r2SCAN predicts that trigonal Ca<sub>2</sub>Bi<sub>2</sub>O<sub>7</sub> in P3<sub>1</sub>21, No. 152 has a G of 65 GPa and a tensile modulus of 164 GPa. r²SCAN+rVV10 with HSE06 band edges predicts that ZrSiO<sub>4</sub>(101) with a Rh(111) overlayer has an n-type SBH of 3.50 eV. r2SCAN predicts that orthorhombic Ti<sub>8</sub>Pt<sub>5</sub>Be<sub>11</sub> in Pmm2, No. 25 has a formation energy per atom of -0.60 eV atom⁻¹. r²SCAN+rVV10 predicts that Fm-3m SrSe(100) on Fm-3m Mg2Ge(110) has a work of separation of 0.872 J m-2, a closest atomic contact across the interface of 2.83 Å and an interface dipole of -1.74 eV. r²SCAN+rVV10 gives orthorhombic Nb<sub>2</sub>B<sub>3</sub>(010) on a rhombohedral KLaO<sub>2</sub>(0001) substrate (remark: this method failed a lab check: work of separation) a work of separation of 0.256 J m-2. r²SCAN+rVV10 predicts that Im-3m Fe(111) on Fd-3m Si(111) (remark: this method failed a lab check: work of separation) has a work of separation of 4.92 J m-2. r2SCAN gives hexagonal CuBeAlSi<sub>2</sub>S<sub>7</sub> in P6<sub>1</sub>, No. 169 an epitaxial strain on GaAs(111) (best simple symmetry-preserving lattice match) of 2.2 %. r²SCAN+rVV10 predicts that tetragonal RuO<sub>2</sub>(110) on a rhombohedral Mo<sub>3</sub>Te<sub>4</sub>(10-11) substrate has a work of separation of 0.872 J m-2, a closest atomic contact across the interface of 2.02 Å and a contact potential difference Φ(RuO<sub>2</sub>) − Φ(Mo<sub>3</sub>Te<sub>4</sub>) of 0.429 eV.